Calculated properties

Formula; Space group; Case; Method; Remark; Result
GaAs; F-43m, #216; O substituting for As at the (111) coherent twin boundary, rotational twin, q = +1, referenced to the corresponding bulk site on the polar fault's low-energy side; r²SCAN (VASP); "not checked against measurements; uncertain by about 0.005 eV from the potential step across the fault"; "site energy (1.2 Å from the fault's middle towards the cation face, in hexagonal stacking) -0.051 eV; site energy (2.1 Å from the fault's middle towards the anion face, in cubic stacking) 0.009 eV; site energy (4.5 Å from the fault's middle towards the cation face, in cubic stacking) 0.008 eV; site energy (5.3 Å from the fault's middle towards the anion face, in cubic stacking) -0.001 eV"
Al; Fm-3m, #225; silver impurity atom on the (111) facet, with respect to substitutional Ag on a mid-terrace top-layer Al site, unreconstructed stepped (332) surface with 13.1 Å wide terraces separated by close-packed, {111}-microfaceted B steps, one Ag every 8.5 Å along the step direction; RPBE on rescaled PBEsol geometries; "not checked against measurements; sensitive to the k-mesh"; "site energy (in place of a step-edge Al atom) -0.28 eV; site energy (in place of a top-layer Al atom at the step's foot) 0.09 eV; site energy (attached to the step as an adatom, with the extra Al atom at the bulk's energy) -0.09 eV; site energy (as an adatom on the terrace, with the extra Al atom at the bulk's energy) 0.46 eV"
Al3Sc; Pm-3m, #221; Pd substituting for Sc at the (111) antiphase boundary, with a 1/2[1-10] translation across the fault, measured from the value at its bulk site; PBEsol on rescaled r²SCAN geometries (VASP); "not checked against measurements; the reference site may not be converged; a lower structure may be missing"; "site energy (1.2 Å from the fault's middle, beside 11 Al and 1 Sc) -0.660 eV; site energy (3.5 Å from the fault's middle, beside 12 Al) -0.132 eV"
Au; Fm-3m; Ga on Au's site at the coherent twin boundary on (111), relative to its site in the bulk; PBEsol on rescaled r²SCAN geometries (VASP); not checked against measurements; "site energy (0.0 Å from the fault's middle, in hexagonal stacking) -0.035 eV; site energy (2.4 Å from the fault's middle, in cubic stacking) -0.025 eV"